Simulation summary

Formula	System	Functional	Remark	Result
low-density amorphous structure of InGaZnO<sub>4</sub> at 5.53 grams per cubic centimetre	O atom (bonded to 3 In and 1 Ga; 3.32 Å from the defect) at an O vacancy holding one H (charge +1; as H on metal; the missing O was bonded to 4 In; nearest metals In at 2.2 Å, In at 2.3 Å, In at 2.5 Å, In at 2.5 Å and Ga at 3.5 Å)	HSE06 on r²SCAN geometries	such values missed their lab check; a learned potential made the glass	quadrupole coupling C_Q of ¹⁷O -1.64 MHz
non-crystalline In–Ga–Zn oxide with [In]:[Ga]:[Zn] = 10:1:1	O atom (bonded to 3 In and 1 Ga at 1.87 to 2.43 Å), pristine, quenched model 2	LAK on r²SCAN geometries	such values missed their lab check; a learned potential made the glass	quadrupole coupling C_Q of ¹⁷O 3.71 MHz
amorphous In-Ga-Zn oxide (In:Ga:Zn = 5:1:3)	O atom (bonded to 2 In and 2 Zn at 2.04 to 2.17 Å), defect-free, quenched sample 2	LAK on r²SCAN geometries	such values missed their lab check; a learned potential made the glass	quadrupole coupling C_Q of ¹⁷O 2.33 MHz
amorphous In-Ga-Zn oxide (In:Ga:Zn = 1:3:2)	O atom (bonded to 1 In, 1 Ga and 1 Zn at 1.80 to 2.11 Å), defect-free, quenched sample 3	r²SCAN with semicore states	such values missed their lab check; a learned potential made the glass	quadrupole coupling C_Q of ¹⁷O 5.17 MHz
amorphous-phase Ga<sub>2</sub>O<sub>3</sub>	O atom (bonded to 3 Ga at 1.84 to 1.90 Å), pristine, quenched model 2	LAK on r²SCAN geometries	such values missed their lab check; a learned potential made the glass	quadrupole coupling C_Q of ¹⁷O 3.93 MHz
amorphous Ga-Zn oxide (Ga:Zn = 1:5)	O atom (bonded to 3 Zn at 1.83 to 1.95 Å), defect-free, quenched sample 1	r²SCAN with semicore states	such values missed their lab check; a learned potential made the glass	quadrupole coupling C_Q of ¹⁷O 6.36 MHz
In-Ga-O in the amorphous phase (In:Ga at. ratio 1:5)	O atom (bonded to 3 Ga at 1.87 to 2.03 Å), pristine, quenched model 1	r²SCAN with semicore states	such values missed their lab check; a learned potential made the glass	quadrupole coupling C_Q of ¹⁷O 6.29 MHz
Ga-Zn-O in the amorphous phase (Ga:Zn at. ratio 5:1)	O atom (bonded to 3 Ga at 1.86 to 1.91 Å), pristine, quenched model 2	r²SCAN with semicore states	such values missed their lab check; a learned potential made the glass	quadrupole coupling C_Q of ¹⁷O 5.75 MHz
amorphous In-Ga-Zn oxide (In:Ga:Zn = 2:1:1)	O atom (bonded to 1 In, 1 Ga and 1 Zn; 3.88 Å from the defect) at an O vacancy holding one H (charge +1; as H on metal; the missing O was bonded to 2 In and 2 Zn; nearest metals Zn at 1.8 Å, Zn at 2.0 Å, In at 2.3 Å, In at 2.6 Å and Ga at 3.4 Å)	HSE06 on r²SCAN geometries	such values missed their lab check; a learned potential made the glass; the sign means little, as η is near 1	quadrupole coupling C_Q of ¹⁷O 4.43 MHz
In-Zn-O in the amorphous phase (In:Zn at. ratio 1:3)	O atom (bonded to 1 In and 3 Zn; 3.77 Å from the defect) at interstitial H (charge -1; as H on metal; nearest metals Zn at 1.6 Å, Zn at 1.9 Å, In at 2.9 Å, Zn at 3.0 Å and Zn at 3.0 Å)	LAK on r²SCAN geometries	such values missed their lab check; a learned potential made the glass; usually not the lowest form at this charge	quadrupole coupling C_Q of ¹⁷O 1.98 MHz
amorphous In-Ga-Zn oxide (In:Ga:Zn = 4:2:3)	O atom (bonded to 2 In and 1 Zn; to 2 In and 2 Zn without the defect; 1.64 Å from the defect) at interstitial H (charge -1; as a hydroxyl; nearest metals In at 2.6 Å, In at 2.8 Å, Zn at 2.8 Å, In at 2.9 Å and Zn at 3.0 Å)	LAK on r²SCAN geometries	such values missed their lab check; a learned potential made the glass; it may ionize in a larger cell; metals trap two of the electrons, and in HSE06 such forms are almost never as stable as charge +1	quadrupole coupling C_Q of ¹⁷O -3.24 MHz
non-crystalline In–Ga–Zn oxide with [In]:[Ga]:[Zn] = 5:1:6	O atom (bonded to 3 In and 1 Ga; 3.51 Å from the defect) at an O vacancy holding one H (charge +1; as H on metal; the missing O was bonded to 1 In, 1 Ga and 2 Zn; nearest metals Ga at 1.8 Å, Zn at 2.0 Å, In at 2.1 Å, Zn at 2.7 Å and Zn at 3.0 Å)	r2SCAN	such values missed their lab check; a learned potential made the glass	quadrupole coupling C_Q of ¹⁷O -1.98 MHz; field-gradient asymmetry η 0.76
non-crystalline In–Ga–Zn oxide with [In]:[Ga]:[Zn] = 2:2:1	O atom (bonded to 1 In and 2 Ga; 1.72 Å from the defect) at interstitial H (charge +1; as a hydroxyl; nearest metals Ga at 2.4 Å, In at 2.5 Å, Ga at 2.7 Å, Ga at 2.8 Å and In at 3.2 Å)	r2SCAN	such values missed their lab check; a learned potential made the glass	quadrupole coupling C_Q of ¹⁷O 3.66 MHz; field-gradient asymmetry η 0.74
non-crystalline In–Ga–Zn oxide with [In]:[Ga]:[Zn] = 1:3:6	O atom (bonded to 1 In, 1 Ga and 2 Zn; 3.90 Å from the defect) at interstitial H (charge -1; as a hydroxyl; nearest metals Zn at 2.4 Å, Ga at 2.4 Å, Zn at 2.6 Å, Ga at 2.9 Å and Zn at 3.2 Å)	HSE06 on r²SCAN geometries	such values missed their lab check; a learned potential made the glass; it may ionize in a larger cell; metals trap two of the electrons, and in HSE06 such forms are almost never as stable as charge +1	quadrupole coupling C_Q of ¹⁷O -2.51 MHz
amorphous In-Ga-Zn oxide (In:Ga:Zn = 3:1:2)	O atom (bonded to 1 Ga and 3 Zn; 3.12 Å from the defect) at an O vacancy (charge 0; the missing O was bonded to 2 In, 1 Ga and 1 Zn; nearest metals Ga at 1.5 Å, In at 1.9 Å, Zn at 2.0 Å, In at 2.6 Å and Ga at 3.0 Å)	r2SCAN	such values missed their lab check; a learned potential made the glass; the sign means little, as η is near 1	quadrupole coupling C_Q of ¹⁷O 3.00 MHz; field-gradient asymmetry η 0.97
amorphous In-Ga oxide (In:Ga = 1:1)	O atom (bonded to 2 In and 1 Ga; to 3 In and 1 Ga without the defect; 3.13 Å from the defect) at an O vacancy (charge 0; the missing O was bonded to 1 In and 2 Ga; nearest metals Ga at 1.4 Å, Ga at 1.6 Å, In at 2.6 Å, In at 3.8 Å and In at 3.9 Å)	r2SCAN	such values missed their lab check; a learned potential made the glass	quadrupole coupling C_Q of ¹⁷O -2.67 MHz; field-gradient asymmetry η 0.82